According to r2SCAN+rVV10, CuAl2(110) on a SiC(110) [F-43m] substrate has a shortest nearest-neighbor distance across the interface of 1.97 Å and an interface dipole of -0.502 eV.

According to r2SCAN+rVV10, Ag(111) on a RbLuO2(0001) substrate has a shortest nearest-neighbor distance across the interface of 3.48 Å and an interface dipole of 3.04 eV.

At the r2SCAN+rVV10 level, SrGa4O7(110) on a Si(100) substrate shows a shortest nearest-neighbor distance across the interface of 1.70 Å and an interface dipole of -1.45 eV.

At the r2SCAN+rVV10 level, Re(10-10) on a B6O(10-11) substrate shows a shortest nearest-neighbor distance across the interface of 2.28 Å and an interface dipole of 0.0216 eV.

At the r2SCAN+rVV10 level, Pt(111) on a trigonal GeO2(10-11) substrate shows a shortest nearest-neighbor distance across the interface of 1.97 Å.

According to r2SCAN+rVV10, rock-salt NbN(100) on a Ge(100) substrate has a shortest nearest-neighbor distance across the interface of 2.67 Å and an interface dipole of -1.67 eV.

According to r2SCAN+rVV10, NiB(111) on a cubic La2O3(110) substrate has a shortest nearest-neighbor distance across the interface of 1.37 Å and an interface dipole of 3.39 eV.

At the r2SCAN+rVV10 level, RuB2(110) on a hexagonal GaN(11-20) substrate shows a shortest nearest-neighbor distance across the interface of 1.49 Å and an interface dipole of 1.06 eV.

At the r2SCAN+rVV10 level, cubic ZrO2(111) on a SiC2N4(111) substrate shows a shortest nearest-neighbor distance across the interface of 1.63 Å.

According to r2SCAN+rVV10, P21/m NbSe3(001) on F-43m AlSb(110) has a shortest nearest-neighbor distance across the interface of 2.43 Å and an interface dipole of 0.192 eV.

At the r2SCAN+rVV10 level, Zr5Si3(0001) on a hexagonal CdS(10-10) substrate shows a shortest nearest-neighbor distance across the interface of 2.52 Å and an interface dipole of -1.66 eV.

At the r2SCAN+rVV10 level, TiN(100) on a La2SiO5(010) substrate shows a shortest nearest-neighbor distance across the interface of 2.00 Å and an interface dipole of 0.911 eV.

According to r2SCAN+rVV10, AlGaAs2(112) [zincblende (110)] on a Bi2SiO5(100) substrate has a shortest nearest-neighbor distance across the interface of 1.83 Å and an interface dipole of -0.152 eV.

According to r2SCAN+rVV10, CoSi2(111) on a SnO(001) substrate has a shortest nearest-neighbor distance across the interface of 2.51 Å and an interface dipole of 1.35 eV.

According to r2SCAN+rVV10, Fm-3m ScSe(100) on Pbcn CaNb2O6(110) has a shortest nearest-neighbor distance across the interface of 1.97 Å and an interface dipole of -0.190 eV.

At the r2SCAN+rVV10 level, FeCo(110) on a Cs2PtCl6(110) substrate shows a shortest nearest-neighbor distance across the interface of 2.35 Å and an interface dipole of -0.322 eV.

At the r2SCAN+rVV10 level, CrSb(10-10) on a V2MoO8(010) substrate shows a shortest nearest-neighbor distance across the interface of 2.00 Å and an interface dipole of -0.957 eV.

According to r2SCAN+rVV10, MnGa(001) on an orthorhombic CaSnO3(010) substrate has a shortest nearest-neighbor distance across the interface of 2.04 Å.

At the r2SCAN+rVV10 level, ZrTe2(0001) on a Sr4As2O(001) substrate shows a shortest nearest-neighbor distance across the interface of 3.34 Å and an interface dipole of 1.43 eV.

According to r2SCAN+rVV10, Mo(100) on a SiB3(100) substrate has a shortest nearest-neighbor distance across the interface of 2.24 Å and an interface dipole of -1.15 eV.

At the r2SCAN+rVV10 level, TmIn3(100) on a SrSe(100) substrate shows a shortest nearest-neighbor distance across the interface of 2.89 Å and an interface dipole of 1.23 eV.

At the r2SCAN+rVV10 level, MoSi2(110) on a BaMg2As2(0001) substrate shows a shortest nearest-neighbor distance across the interface of 2.58 Å and an interface dipole of 1.17 eV.

At the r2SCAN+rVV10 level, P4/mmm NbIr(100) on P-6m2 InSe(0001) shows a shortest nearest-neighbor distance across the interface of 2.52 Å and an interface dipole of -1.28 eV.

At the r2SCAN+rVV10 level, rock-salt NbN(100) on a K2HgO2(001) substrate shows a shortest nearest-neighbor distance across the interface of 2.97 Å and an interface dipole of 1.09 eV.